When an In atom (bonded to 5 O at 2.07 to 2.28 Å) in amorphous indium gallium oxide with an atomic In:Ga ratio of 1:2 (defect-free, melt-quenched sample 3) is calculated with DFT-r2SCAN (remark: such values missed their lab check, which had only other elements; a learned potential made the glass), the ¹¹⁵In quadrupole coupling C_Q (eQV_zz/h) is 329 MHz and the electric field gradient asymmetry parameter is 0.42. When an In atom (bonded to 6 O; 2.75 Å from the defect) at interstitial H (charge +1; as a hydroxyl; nearest metals Zn at 2.2 Å, Zn at 2.5 Å, In at 2.7 Å, In at 2.8 Å and Zn at 2.8 Å) in amorphous indium zinc oxide with an atomic In:Zn ratio of 1:3 is calculated with LAK on r2SCAN geometries (remark: such values missed their lab check, which had only other elements; a learned potential made the glass), the ¹¹⁵In quadrupole coupling C_Q (eQV_zz/h) is 112 MHz. We ran DFT-r2SCAN on an In atom (bonded to 5 O and 2 H; to 6 O without the defect; 2.10 Å from the defect) at an O vacancy holding two H (charge 0; as two H on metals; the missing O was bonded to 1 In and 2 Ga; nearest metals Ga at 1.8 Å, In at 2.2 Å, Ga at 2.4 Å, Ga at 3.4 Å and Ga at 3.8 Å) in amorphous In-Ga-Zn oxide (In:Ga:Zn = 2:3:1) (remark: such values missed their lab check, which had only other elements; a learned potential made the glass) and found that its ¹¹⁵In quadrupole coupling C_Q (eQV_zz/h) is 175 MHz and its electric field gradient asymmetry parameter is 0.43. When an In atom (neighbours O at 2.09, 2.12, 2.21, 2.33 and 2.45 Å; H at 1.85 Å; nearest metal Zn at 3.10 Å; 1.85 Å from the defect) at interstitial H (charge -1; as H on metal; nearest metals In at 1.9 Å, In at 1.9 Å, Zn at 2.3 Å, In at 2.7 Å and Ga at 3.3 Å) in amorphous phase of In-Ga-Zn-O with 3:2:1 cation stoichiometry is calculated with LAK on r2SCAN geometries (remark: such values missed their lab check, which had only other elements; a learned potential made the glass; usually not the lowest form at this charge), the ¹¹⁵In quadrupole coupling C_Q (eQV_zz/h) is -298 MHz and the electric field gradient asymmetry parameter is 0.24. When an In atom (bonded to 5 O at 2.03 to 2.18 Å) in amorphous indium gallium oxide with an atomic In:Ga ratio of 2:1 (defect-free, melt-quenched sample 4) is calculated with HSE06 on r2SCAN geometries (remark: such values missed their lab check, which had only other elements; a learned potential made the glass), the ¹¹⁵In quadrupole coupling C_Q (eQV_zz/h) is -235 MHz. When an In atom (bonded to 6 O; 3.44 Å from the defect) at an O vacancy holding one H (charge +1; as H on metal; the missing O was bonded to 3 In; nearest metals In at 2.1 Å, In at 2.2 Å, In at 2.3 Å, In at 3.1 Å and In at 3.2 Å) in amorphous In2O3 is calculated with LAK on r2SCAN geometries (remark: such values missed their lab check, which had only other elements; a learned potential made the glass), the ¹¹⁵In quadrupole coupling C_Q (eQV_zz/h) is -201 MHz. We ran HSE06 on r2SCAN geometries on an In atom (bonded to 6 O at 2.11 to 2.31 Å) in amorphous indium gallium oxide with an atomic In:Ga ratio of 3:1 (defect-free, melt-quenched sample 8) (remark: such values missed their lab check, which had only other elements; a learned potential made the glass) and found that its ¹¹⁵In quadrupole coupling C_Q (eQV_zz/h) is 132 MHz. We ran HSE06 on r2SCAN geometries on an In atom (bonded to 6 O; 3.83 Å from the defect) at an O vacancy with one H 3.4 Å away (charge -1; as H on metal; the missing O was bonded to 1 In, 1 Ga and 2 Zn; the metals nearest to the vacant site are In at 1.4 Å, In at 2.1 Å, In at 2.1 Å, Zn at 3.0 Å and Ga at 3.4 Å) in amorphous In-Ga-Zn oxide (In:Ga:Zn = 4:2:3) (remark: such values missed their lab check, which had only other elements; a learned potential made the glass; metals trap two of the electrons, and in HSE06 such forms are almost never as stable as charge +1) and found that its ¹¹⁵In quadrupole coupling C_Q (eQV_zz/h) is -291 MHz.